Computed values

| compound | symmetry | system | theory | remark | result |
|---|---|---|---|---|---|
| amorphous multicomponent oxide with In, Ga and Zn cations in a mole ratio of 10:1:1 | - | In atom (bonded to 5 O; 3.62 Å from the defect) at an O vacancy with one H 2.7 Å away (charge -1; as H on metal; the missing O was bonded to 3 In; the metals nearest to the vacant site are Ga at 1.6 Å, In at 2.1 Å, In at 2.1 Å, In at 2.2 Å and In at 3.9 Å) | HSE06 on r2SCAN geometries | such values missed their lab check, which had only other elements; a learned potential made the glass; it may ionize in a larger cell; metals trap two of the electrons, and in HSE06 such forms are almost never as stable as charge +1 | quadrupole coupling C_Q of ¹¹⁵In 209 MHz |
| Si$_{30}$B$_8$O$_{72}$ model of borosilicate glass with four B for every 15 Si | - | one H2O molecule, energetically preferred site in one glass model, centered 2.04 Å from the nearest atom of the unperturbed network, closest approach O–B at 1.63 Å, guest at rest | r2SCAN+rVV10 | the glass is a bond-switching model | harmonic wavenumber of the guest with the glass held still (7th highest mode) 450 cm-1; harmonic wavenumber of the guest with the glass held still (8th highest mode) 300 cm-1; harmonic wavenumber of the guest with the glass held still (9th highest mode) 280 cm-1 |
| ferroelectric orthorhombic (Pca2_1) HfO$_2$(111) sandwiched between short-circuited Pd(111) electrodes | - | 6 cation layers thick, fcc Pd strained to match the film, abrupt interfaces, single domain, polarization referenced to cubic fluorite | PBEsol on r2SCAN+rVV10 geometries | the same calculation in HSE06 missed its lab check | electron barrier (interface that the polarization points away from) 2.35 eV; electron barrier (interface that the polarization points toward) 2.19 eV; hole barrier (interface that the polarization points away from) 2.00 eV; hole barrier (interface that the polarization points toward) 2.16 eV |
| 4H-SiC | - | Nb on the Si site (Nb$_{Si}$), 4H polytype, charge -1, spin 1, on the quasi-cubic site of Si, about C3v symmetry, nucleus: C with 3 Si at 1.85 Å and 1 Nb at 2.23 Å, 2.23 Å from the atom with the most spin | r2SCAN on HSE06 geometries | in a test radical the isotropic part was over 25% off the all-electron value | isotropic ¹³C hyperfine coupling a -8.61 MHz; axial ¹³C hyperfine coupling b (A∥ = a + 2b) 0.02 MHz |
| hydroxylated α-cristobalite SiO$_2$(101) (single silanols, 4.9 OH/nm²) | - | Cl atom (bonded to Mo) of intact adsorbed MoCl5, at a coverage of 0.61/nm² | r2SCAN on r2SCAN+rVV10 geometries | - | Bader charge of Cl (ground state) -0.36 e; Bader charge of Cl (with the core hole, counting its charge) 0.14 e; adsorbate's gain of Bader electrons with the core hole (which overstates the charge transfer) 0.19 |
| the reaction Co(acac)3* → Co(acac)2* + acac* on Si-terminated CoSi2(111) precovered with 4.0 Si per nm² | - | 1.49 nm² cell, acac: acetylacetonate | harmonic transition-state theory on RPBE//rev-vdW-DF2 | the surface itself rearranges; DFT didn't follow the whole path | log10 of the backward rate constant in s⁻¹ (300 °C, per site at unit coverages) 3.9 |
| gaseous Hf(NMe2)3(OH) | - | name: tris(dimethylamido)(hydroxo)hafnium | G0W0@ωB97X-D3(BJ)//ωB97X-D3(BJ) | not checked against measurements | binding energy of occupied level 7 (counted from the highest, with levels of like energy grouped) 14.8 eV; binding energy of occupied level 8 (counted from the highest, with levels of like energy grouped) 15.2 eV; binding energy of occupied level 9 (counted from the highest, with levels of like energy grouped) 15.6 eV; binding energy of occupied level 10 (counted from the highest, with levels of like energy grouped) 16.3 eV; binding energy of occupied level 11 (counted from the highest, with levels of like energy grouped) 19.6 eV; binding energy of occupied level 12 (counted from the highest, with levels of like energy grouped) 22.6 eV |
| gas-phase silylation YCp3 + SiH4 → Y(SiH3)Cp2 + CpH | - | - | PW6B95-D3(BJ)//ωB97X-D3(BJ) | not checked against measurements | reaction enthalpy at 298 K 175.7 kJ/mol |
| octafluorocyclobutane adsorbed on aminated monoclinic HfO2(001), with 3.8 bridging NH2 and 3.8 bridging OH per nm² | - | not dissociated, surface concentration 0.95E14 cm-2 | r2SCAN+rVV10 | the surface is metastable, as it has a lower form | net Bader charge on the adsorbate -0.04 e; vacuum level shift on adsorption -0.11 eV |
| molybdenum silicide (MoSi$_2$) | P6$_2$22, no. 180 | C40-type structure, fully relaxed shear deformation in the (0001)[01-10] system | RPBE | the same calculation in r2SCAN missed its lab check; treated as a metal, though r2SCAN gives it a small gap | ideal shear strength (first peak of the true stress) 23.5 GPa |
| the aqueous conversion of [Cd(C2H4NO2)2(H2O)2] (distorted octahedral, singlet, ligand bound by 2 amine N and 2 carboxyl O) to [Cd(C2H4NO2)2] (tetrahedral, singlet, ligand bound by 2 amine N and 2 carboxyl O) | - | balanced by liquid water; ligand, in any protonation state: glycinate | PBE0-D3(BJ)/SMD//B3LYP-D4 with no outer waters | not checked against measurements | standard Gibbs energy change at 25 °C 1.3 kJ/mol |
| reaction Zr(CH3)2Cp2* → Zr(CH3)Cp2* + CH3* on Al-terminated D023-ZrAl3(110) | - | - | RPBE//rev-vdW-DF2 | the barrier may be too low, as DFT didn't follow the whole path; the barrier may be far too high, as the path may not begin at the reactant's lowest pose; the reactant is unbound in this method, so this means little | activation barrier from the adsorbed reactant 0.52 eV |
| amorphous In-Ga mixed oxide with a molar In-to-Ga ratio of 2:1 | - | In atom (bonded to 6 O; 2.91 Å from the defect) at interstitial H (charge +1; as a hydroxyl; nearest metals Ga at 2.4 Å, In at 2.6 Å, Ga at 2.9 Å, In at 2.9 Å and In at 3.1 Å) | DFT (r2SCAN) | not checked against measurements; a learned potential made the glass; without the cell's charged background, about 0.2 eV higher per unit of positive charge; with the core hole its sign may differ | initial-state In 1s binding-energy shift (relative to its element's mean in the defect-free film) -0.04 eV; initial-state In 1s binding-energy shift (relative to the same atom without the defect) 0.11 eV |
| reaction Ru(EtCp)(dmpd)* → Ru(CH3C(CH)CHC(CH2)CH3)(EtCp)* + H* on Ru(0001) precovered with 7.5 CO per nm² | - | 1.59 nm² cell, dmpd: 2,4-dimethylpentadienyl | r2SCAN+rVV10//rev-vdW-DF2 | the same calculation in rev-vdW-DF2 missed its lab check on clean surfaces' barriers; any barrier to entering the layer is left out | energy of the transition state relative to the gas-phase reactant -1.72 eV |
| gas-phase dissociative ionization e⁻ + SeCl(OSiMe3) → Se(OSiMe3) + Cl⁺ + 2 e⁻ | - | - | ωB97M-V//ωB97X-D3(BJ) | not checked against measurements | thermochemical threshold energy at 0 K 15.62 eV |
| Ge | Fd-3m, no. 227 | ordered substitutional alloy with P occupying 1/16 of the Ge sites, charge-neutral Ge$_{15}$P cell with F-43m symmetry, sheared on the (111) plane in the [11-2] direction, remaining stresses relaxed to zero | DFT (r2SCAN) | - | strain normal to the plane (at 21% shear strain) 0.7 %; strain normal to the plane (at 24.5% shear strain) 0.6 %; strain normal to the plane (at 28% shear strain) 0.5 %; strain normal to the plane (at 31.5% shear strain) 0.2 %; strain normal to the plane (at 35% shear strain) -0.1 %; strain normal to the plane (at 38.5% shear strain) -0.4 % |
| the reaction CCHCC(O)CH2CH2CC* → CCCH2CH2CO* + CCHC* on Ir(100) | - | - | r2SCAN+rVV10//rev-vdW-DF2 | not checked against measurements | reaction energy (each species adsorbed separately) 0.17 eV |
| Al-Sc compound Al$_2$Sc | Fd-3m, no. 227 | freestanding nanowire (growth direction [110], diameter 1.19 nm), 33-atom Al$_{22}$Sc$_{11}$ repeat unit | RPBE on rescaled r2SCAN geometries | - | density of states at the Fermi level 0.745 states/(eV atom) |
| thermal atomic layer deposition of Mo on Mo(321) from Mo(C$_6$H$_6$)$_2$ and N$_2$H$_4$, with Mo(C$_6$H$_6$)$_2$ dosed first | - | doses: 10 Pa for 2 s then 100 Pa for 10 s, with 5 s purges | a mean-field microkinetic model on RPBE//rev-vdW-DF2 (worse than guessing on published processes) | this model missed its lab check; every site acts as a step edge in the model; the precursor already loosens a ligand as it lands; the model has no sink for the precursor's carbon, so any that stays limits growth; saturation is unsure, as dense layers rebuild the surface; no growth of Mo, with solid C favoured; that may be false, as this functional puts deposition too far uphill | net Mo growth per cycle (200 °C) 0.00 atoms/nm² |
| clean w-ZnO(10-10) | - | reaction AlMe2* → AlMe* + Me* (further dissociation; following AlMe3 → AlMe2* + Me*; the grafted Al is bonded to two O and one Zn of the surface), surface supercell of 1.34 nm² | rev-vdW-DF2//r2SCAN+rVV10 | not checked against measurements | activation barrier 0.36 eV; reverse barrier 0.45 eV |
| amorphous multicomponent oxide with In, Ga and Zn cations in a mole ratio of 2:1:2 | - | O atom (neighbours Ga at 1.82 Å (which has 4 O), Zn at 2.02 Å (3 O), In at 2.31 Å (6 O), In at 2.42 Å (6 O); 3.15 Å from the defect) at an O vacancy holding one H (charge +1; as H on metal; the missing O was bonded to 3 In and 1 Zn; nearest metals In at 1.8 Å, Zn at 2.0 Å, In at 2.2 Å, Ga at 3.5 Å and Zn at 3.7 Å) | DFT (r2SCAN) | not checked against measurements; a learned potential made the glass; includes a lasting rearrangement of the glass; without the cell's charged background, about 0.2 eV higher per unit of positive charge; with the core hole its sign may differ | initial-state O 1s binding-energy shift (relative to its element's mean in the defect-free film) 0.23 eV; initial-state O 1s binding-energy shift (relative to the same atom without the defect) 0.70 eV |
| fluorinated alpha-Al$_2$O$_3$(0001), 15.3 F/nm² | - | ligand transfer F* + GaCl3 → Cl* + GaFCl2, which hands Cl to a top Al atom (originally bonded to 3 O and 3 F), cell area 1.37 nm² | RPBE//r2SCAN+rVV10 | r2SCAN+rVV10 missed its lab check on barriers; a surface atom is also pulled from its site; the product has a lower form | overall barrier (largest rise from any state to a later one, desorption included) 2.37 eV |
| amorphous InGaZnO4 | - | reaction Zn-O + NH3 → Zn-NH2 + H-O of one molecule with one Zn-O bond, at one 1.97 Å bond picked for a low transition state, with the attacked Zn bonded to 5 O, and the leaving O to 2 Zn, 1 Ga and 1 In at angles of 91°, 104° and 148° to the bond | r2SCAN+rVV10 | this method missed its lab check on reaction energies; a learned potential made the glass; other bonds change too; the search is unsure in glasses with a metal; the attacked bond doesn't fully break; includes a lasting rearrangement of the glass | free energy of reaction (each gas at 1 bar, 25 °C) 0.26 eV; free energy of reaction (each gas at 1 bar, 400 °C) 0.91 eV; free energy of reaction (each gas at 1 bar, 900 °C) 1.74 eV |
| an O vacancy near the interface of HfO2/SiO2 on Si(001) | - | 0.1 Å into the amorphous HfO2 from interface 3, the second interface of SiO2 with HfO2, at a site bonded to 2 Hf + 1 Si | HISS | one site in one model; a metastable level in HSE06; a lower structure may be missing; the same calculation in HSE06 missed its lab check | transition level above valence band of Si (+2/+1) 1.31 eV |